{"compound": "fragmentation of gaseous GeH2(OH2)⁺ to GeH(OH2)⁺ and a neutral H atom", "method": "ωB97M-V//ωB97X-D3(BJ)", "remark": "not checked against measurements", "E_diss at 0 K [eV]": 1.63}
{"compound": "non-crystalline SiCN hydrogenated to 39 at.% H (cell formula Si36N22C28H54)", "system": "one CH4 molecule, lowest-energy solute site in one amorphous cell, centred 2.17 Å from the nearest atom of the solute-free host, minimum solute–host separation r(H–H) = 2.11 Å", "method": "r2SCAN+rVV10", "remark": "not checked against measurements; the glass is a bond-switching model", "ΔE_sol (free gas → dissolved state, negative if exothermic) [eV]": -0.20, "ΔZPE of dissolution [eV]": 0.06}
{"compound": "amorphous GaZnO_x (Ga/Zn = 1/2)", "system": "O atom (bonded to 1 Ga and 2 Zn; 2.93 Å from the defect) at an O vacancy holding one H (charge -1; as H on metal; the missing O was bonded to 4 Zn; nearest metals Zn at 1.6 Å, Zn at 1.8 Å, Zn at 1.9 Å, Zn at 2.1 Å and Zn at 2.9 Å)", "method": "LAK on r2SCAN geometries", "remark": "such values missed their lab check; a learned potential made the glass; it may ionize in a larger cell; metals trap two of the electrons, and in HSE06 such forms are almost never as stable as charge +1", "C_Q (e²qQ/h) of ¹⁷O [MHz]": 5.13}
{"compound": "orthorhombic Cu3Ge", "system": "axes labelled so that a is shorter than b", "method": "TASK", "remark": "not checked against measurements", "resistivity–mean free path product for transport along a, constant-λ approximation [×10⁻¹⁶ Ω m²]": 8.63, "product of bulk resistivity and electron mean free path for current along b, with constant mean free path [×10⁻¹⁶ Ω m²]": 9.22, "product of bulk resistivity and electron mean free path for current along c, with constant mean free path [×10⁻¹⁶ Ω m²]": 10.8, "(ρ₀λ)_avg, average over transport directions, constant mean free path [×10⁻¹⁶ Ω m²]": 9.48}
{"compound": "Pt(CO)2⁺ + Br + 2e⁻ channel in electron ionization of gaseous PtBr(CO)2", "method": "PBE0-D3(BJ)//ωB97X-D3(BJ)", "remark": "not checked against measurements", "thermochemical threshold at 0 K [eV]": 10.74}
{"compound": "self-supporting (110)-cut sheet of orthorhombic HfO2 (polar space group Pmn2_1, No. 31) made up of 3 layers of cations", "system": "orientation given in the axes of a 3.4 × 5.1 × 3.8 Å cell, both faces clean", "method": "r2SCAN+rVV10", "remark": "not checked against measurements", "ratio of mid-film to bulk polar displacement along the bulk polar direction [%]": 104, "magnitude of the in-plane cation–anion polar displacement at the film center [Å]": 0.327, "magnitude of the cation off-centring relative to the anions, perpendicular to the surface, at the centre of the film [Å]": 0.000}
{"compound": "OH-covered a-SiO2 with 4.1 OH nm⁻²", "system": "reaction O-H* + SiMe3(NEt2) → O-SiMe2(NEt2)* + CH4 (first ligand exchange), periodic surface cell, 1.45 nm²", "method": "HSE06-D3(BJ)//r2SCAN+rVV10", "remark": "r2SCAN+rVV10 missed its lab check on barriers; one patch of a glass that a learned potential made", "activation barrier relative to the adsorbed state [eV]": 1.55, "energy of the transition state above the separated reactants [eV]": 0.43, "barrier for the back reaction of the adsorbed products [eV]": 2.39, "overall activation energy, largest rise from any state to a later one, with desorption included [eV]": 1.55}
{"compound": "amorphous InGaZnO4 with a low mass density of 4.75 g cm⁻³", "system": "O atom (neighbours In at 2.11 Å (which has 5 O), In at 2.14 Å (6 O), In at 2.17 Å (5 O), In at 2.23 Å (5 O)), sample from quench run 3, no defects, structurally rearranged to lower energy, line broadening of 1 eV, absolute energy scale set by the measured peak of ZnO", "method": "LAK with a full core hole on r2SCAN geometries", "remark": "not checked against measurements; a learned potential made the glass", "absolute height of the 1st of 2 peaks in the oxygen K-edge absorption spectrum [Mb]": 0.85, "O K-edge XAS intensity at the top of peak 2 of 2 (as a cross section) [Mb]": 0.83}
{"compound": "the gas-phase dissociation La(vinyl)Cl2⁻ → LaCl2⁻ + C2H3", "method": "ωB97M-V//ωB97X-D3(BJ)", "remark": "not checked against measurements", "E_diss at 0 K [eV]": 3.23}
{"compound": "3C-SiC", "space_group": "F-43m", "system": "O on C's site next to a vacancy of C, 3C polytype, charge +1, spin 1/2, about Cs symmetry, nucleus: Si with 4 C at 1.88 to 1.91 Å, 3.06 Å from the atom with the most spin, mean of 2 alike", "method": "HSE06", "atomic spin population (Voronoi partitioning) [electrons]": 0.007, "s-orbital spin population in the atom's PAW sphere [electrons]": 0.001, "p contribution to the site's PAW-sphere spin magnetisation [electrons]": 0.003, "d-orbital spin population in the atom's PAW sphere [electrons]": 0.001}
{"compound": "Zr segregated at the Σ9 (114)[1-10] symmetric tilt grain boundary in bcc Mo", "system": "one impurity atom per 0.84 nm²", "method": "r²SCAN", "remark": "not checked against measurements", "E_seg^FS (substitutional site in bulk Mo → most stable site on either fracture surface, negative = bound) [eV]": -1.20}
{"compound": "amorphous Al2O3 film surface with an areal OH density of 7.2/nm²", "system": "reaction [C2H5S]* + MoO2Cl2 → Cl* + [C2H5S]MoO2Cl at a full inhibitor layer of ethanethiol (bound by EtSH + OH* → C2H5S* + H2O; 4.5 per nm²), supercell area 1.11 nm², p_gas = 10 Pa", "method": "transition-state theory on rev-vdW-DF2//r2SCAN+rVV10", "remark": "not checked against measurements; one patch of a glass that a learned potential made; the slab has a lower form; with estimated vibrations", "Arrhenius parameter E_a for the rate constant from the adsorbed state at 400 °C [eV]": 0.54, "log10 of the surface reaction rate constant relative to the adsorbed state, k in s⁻¹, T = 400 °C": 9.1, "log10 k_r (reverse reaction, k_r in s⁻¹) at 400 °C": 8.5, "log10 of the reaction probability at 400 °C": -4.2}
{"compound": "gas-phase reaction InH2(NEt2) → InH3 + EtN=CHMe", "method": "transition-state theory on ωB97M-V//PBE0-D3(BJ)", "remark": "not checked against measurements", "decadic logarithm of k∞ in s⁻¹ at a temperature of 200 °C": -1.0, "decadic logarithm of k∞ in s⁻¹ at a temperature of 300 °C": 1.5, "decadic logarithm of k∞ in s⁻¹ at a temperature of 400 °C": 3.3}
{"compound": "Si–Si bond breaking by NH3 attack on Si(SiH3)(OH)2-SiH3 in water (cluster model for Si)", "system": "3 additional explicit H₂O, etchant at 1 mol L⁻¹, associative reaction path", "method": "DLPNO-CCSD(T)/CBS//B3LYP-D4 plus ωB97M-V/SMD solvation", "remark": "this method missed its lab check", "free energy of activation ΔG_act (25 °C, max. rise from reactants or any prior minimum) [kJ mol⁻¹]": 101.3, "log10 of the Eyring rate constant per bond (s⁻¹) at 25 °C and 1 M etchant": -5.0}
{"compound": "SiO(C2H2O3)(OH)2²⁻ (aq)", "system": "tetrahedral, singlet, ligand bound by 1 alcohol O; ligand, in any protonation state: glycolate", "method": "B3LYP-D4/C-PCM with 12 explicit outer waters", "mean bond length from Si to the ligand's alcohol O [Å]": 1.664, "average silicon–oxo bond length [Å]": 1.588, "mean Si–OH bond distance [Å]": 1.655, "number of hydrogen bonds donated to outer-sphere water molecules": 1, "total number of HBs accepted from the outer solvating waters": 8}
{"compound": "pristine (10-10)-oriented slab of wurtzite-phase ZnO", "system": "Hf atom (in C4H12HfN2; bonded to 2 N, and to 3 O of the surface) of the adsorbed product of the step Hf(NMe2)3* → Hf(NMe2)2* + NMe2* (earlier: Hf(NMe2)4 dissociates at its bond to NMe2), 0.75 nm⁻² coverage", "method": "HSE06 ΔSCF on r2SCAN+rVV10 geometries", "remark": "its lab check passed, but had no case like this; its calibration, in a metal, may not carry over; the product may have lower forms; less sure for a transition metal in a compound", "Hf 4f7/2 XPS binding energy referred to the vacuum level of the surface before adsorption and calibrated to a single measured peak [eV]": 21.58}
{"compound": "an O vacancy with added 2 H near the interface of amorphous Al2O3 on amorphous InGaZn4O7", "system": "1.9 Å into the amorphous Al2O3 from interface 1", "method": "TASK", "remark": "one site in one model; one charge is only metastable; the same calculation in HSE06 missed its lab check", "defect level (+2/0) above E_V of a-InGaZn4O7 [eV]": 2.51}
{"compound": "surface reaction CH3C(CH)OH_ads → CH2C(CH)OH_ads + H_ads on single-crystal Cu(111)", "method": "optB88-vdW//rev-vdW-DF2", "remark": "not checked against measurements", "energy of reaction with all species adsorbed separately [eV]": 0.73}
{"compound": "amorphous InGaO_x (In/Ga = 3/1)", "system": "11 O atoms (those within 4 Å of the defect) at an O vacancy (charge 0; the missing O was bonded to 2 In and 2 Ga; nearest metals Ga at 1.8 Å, In at 1.9 Å, Ga at 2.2 Å, In at 2.7 Å and Ga at 3.3 Å)", "method": "r²SCAN", "remark": "not checked against measurements; a learned potential made the glass; it may ionize in a larger cell", "mean initial-state O 1s core-level shift (CLS) in binding energy vs. the same atoms without the defect [eV]": -0.01}
{"compound": "gas-phase dissociation InH2Et⁺ → InHEt⁺ + H", "method": "ωB97M-V//ωB97X-D3(BJ)", "remark": "not checked against measurements", "E_diss at 0 K [eV]": 0.97}
{"compound": "Cu2HfIn", "space_group": "Fm-3m", "method": "PBEsol + Boltzmann transport", "remark": "the same calculation in r2SCAN missed its lab check", "phonon-limited electrical resistivity at 295 K [micro-ohm cm]": 12.7, "phonon-limited electrical resistivity at 373 K [micro-ohm cm]": 16.2, "phonon-limited electrical resistivity at 673 K [micro-ohm cm]": 29.5}
{"compound": "substrate-free Hf0.5Zr0.5O2 film 6 cation layers thick, cut parallel to the (010) plane of the antipolar Pbca crystal", "system": "bare slab biaxially strained by -1.5%, Hf and Zr on alternating cation planes, indices based on a 10.0 × 5.2 × 5.1 Å unit cell", "method": "r2SCAN+rVV10", "remark": "not checked against measurements", "cation sublattice layer spacing L1–L2 (L1 at the face with the higher vacuum level E_vac) [Å]": 2.606, "cation sublattice layer spacing L2–L3 (L1 at the face with the higher vacuum level E_vac) [Å]": 2.665, "cation sublattice layer spacing L3–L4 (L1 at the face with the higher vacuum level E_vac) [Å]": 2.643, "cation sublattice layer spacing L4–L5 (L1 at the face with the higher vacuum level E_vac) [Å]": 2.665, "cation sublattice layer spacing L5–L6 (L1 at the face with the higher vacuum level E_vac) [Å]": 2.598}
{"compound": "splitting of chemisorbed HCN into adsorbed CN and a hydrogen adatom on Si-terminated Mo3Si(110)", "method": "harmonic transition-state theory on RPBE//rev-vdW-DF2", "base-10 logarithm of the forward reaction rate constant in s⁻¹ at 200 °C": 6.4, "base-10 logarithm of the forward reaction rate constant in s⁻¹ at 300 °C": 7.7, "base-10 logarithm of the forward reaction rate constant in s⁻¹ at 400 °C": 8.6, "base-10 logarithm of the per-site reverse rate constant in s⁻¹ at 300 °C and unit coverages": 11.9, "log10 of the reactive sticking probability at 300 °C": -4.2}
{"compound": "amorphous Si3N4 with 4.3×10¹⁴ cm⁻² NH2 and 4.3×10¹⁴ cm⁻² NH", "system": "reaction [C4H7O2]* + MoCl5 → Cl* + [C4H7O2]MoCl4 at a full inhibitor layer of butanoic acid (bound by nPrCOOH + NH2* → C4H7O2* + NH3; 4.3 per nm²), simulation cell cross-section 1.16 nm²", "method": "rev-vdW-DF2//r2SCAN+rVV10", "remark": "not checked against measurements; a structure isn't fully relaxed; from a constrained structure, not a true saddle; its edge-sharing tetrahedra may be unusually reactive; its electronic state is in doubt; one patch of a glass that a learned potential made; other bonds change too; the slab has a lower form", "activation energy from the adsorbed state [eV]": 4.26}